Simulation summary

According to r²SCAN+rVV10, the etch step (*O)3Si(OH) + H2O(g) + H2O(g) → (*O)2Si(OH)2 + *OH + H2O(g) (H2O breaking the Si-O back bond, with a second H2O as the proton's relay) on amorphous SiO2 with a surface concentration of 1.4 free –OH sites/nm² (at the Si that starts bonded to O at 1.62, O at 1.63, O at 1.65 and O at 1.66 Å, whose 1.66 Å bond breaks, 1.45 nm² cell) (remark: this method missed its lab check on barriers; one patch of a glass that a learned potential made; one site of one small amorphous model; the barrier may be largely the molecule's release from another site; the surface is metastable, as it has a lower form) has an activation energy E_a with respect to the adsorbed reactant state of 0.41 eV, a transition-state energy relative to the separated reactants of -1.03 eV, an E(TS) − E(adsorbed products) of 1.26 eV and a largest forward energy span between any two states of the reaction profile, including desorption of 0.51 eV. At the HSE06-D3(BJ)//r²SCAN+rVV10 level, the reaction Ge-H* + ZrCp(NMe2)3 → Ge-NMe2* + ZrH(C5H5)(NMe2)2 (ligand's swap with surface hydrogen) on Ge(100)-(2×1)-H with singly H-terminated dimer atoms (1.28 nm² cell) (remark: not checked against measurements; a lower path may exist) shows an energy barrier measured from the adsorbed state of 0.96 eV, a transition-state energy relative to the separated reactants of 0.13 eV, a reverse activation barrier measured from the adsorbed final state of 0.11 eV and a maximum uphill energy along the full pathway through desorption, from any state to any later one of 1.49 eV. At the r²SCAN+rVV10 level, the reaction N-Si(SiCl3)(NH2)2* + NH3 → N-Si(NH2)3* + SiHCl3 (co-reactant's ligand exchange; following N-H* + Si2Cl6 → N-Si(SiCl3)Cl2* + HCl and then N-Si(SiCl3)Cl2* + NH3 → N-Si(SiCl3)Cl(NH2)* + HCl and then N-Si(SiCl3)Cl(NH2)* + NH3 → N-Si(SiCl3)(NH2)2* + HCl; the grafted Si is bonded to one NH of the surface; SiCl3 = trichlorosilyl) on β-Si3N4(0001) functionalized with 6.0 NH2 and 6.0 NH per square nanometer (1.50 nm² cell) (remark: this method missed its lab check on barriers) shows a reaction barrier with respect to the adsorbed initial state of 0.66 eV, a transition-state energy relative to the separated reactants of 0.23 eV, an E(TS) − E(adsorbed products) of 1.20 eV and a maximum rise in energy from any state to a later one on the full reaction and desorption profile of 0.66 eV. At the rev-vdW-DF2//r²SCAN+rVV10 level, the reaction O-H* + SiF4 → O-SiF3* + HF (first ligand exchange) on α-Al2O3(0001) hydroxylated to 15.3 bridging OH/nm² (1.37 nm² cell) (remark: r2SCAN+rVV10 missed its lab check on barriers; a lower path may exist) shows a reaction barrier with respect to the adsorbed initial state of 0.36 eV, a transition-state energy relative to the separated reactants of -0.41 eV, a reverse barrier (from the adsorbed state) of 0.36 eV and a maximum rise in energy from any state to a later one on the full reaction and desorption profile of 0.76 eV. At the r²SCAN+rVV10 level, the etch step F2(g) → F (on its neighbour Si) + F (on the site's own Si), with the surface's Si-Si and Si-Si (the named bond) parted, and Si-Cl formed (the first reaction of F2 near the Si-Si back bond of (*Si)2SiCl2; once the site has reacted with 1 Cl2) on Si(111), with one Cl on each top Si atom (1.15 nm² cell) (remark: this method missed its lab check on barriers; a structure isn't fully relaxed; an adsorbed atom starts beneath the surface; another bond may react more easily; includes the strain of a crowded layer) shows an energy barrier from the adsorbed state of 0.49 eV, a transition-state energy relative to the separated reactants of 0.36 eV, a reverse reaction barrier of 8.04 eV and an E_a,overall (largest rise from any state to a later one) of 0.49 eV. At the RPBE//r²SCAN+rVV10 level, the reaction NH* → N* + H* (decomposition of an adsorbed fragment; the group's H moves to a surface Ge atom that is two bonds from its site) bridging the two atoms of one dimer (Si and Si) on otherwise clean Si0.5Ge0.5(001)-2×1, strained to the lattice of Si (−2.0%) (2.36 nm² cell) (remark: r2SCAN+rVV10 missed its lab check on barriers; one random arrangement of the alloy) shows an activation energy barrier (E_a) of 1.90 eV and an E_a,rev of 1.58 eV.